DFT results

| Formula | Case | Functional | Remark | Result |
|---|---|---|---|---|
| carbon on the oxygen site near the interface of a-HfO₂ on a-InGaZn₄O₇ | depth in a-HfO₂ = 0.2 Å, relative to interface 1 | HISS | one site in one model; a metastable level in HSE06; the same calculation in HSE06 missed its lab check | transition level above valence band of amorphous InGaZn4O7 (-1/-2) 3.04 eV |
| an O vacancy with 2 N in place of 2 O beside it near the interface of amorphous Al2O3 on amorphous InGaZn4O7 | 0.1 Å into the amorphous Al2O3 from interface 1 | r²SCAN | one site in one model; a metastable level in HSE06; the glass itself may hold the carrier; the defect moves or rebonds away from this site; includes a wider rearrangement of the stack; the same calculation in HSE06 missed its lab check | transition level above valence band of amorphous InGaZn4O7 (+1/0) 0.64 eV |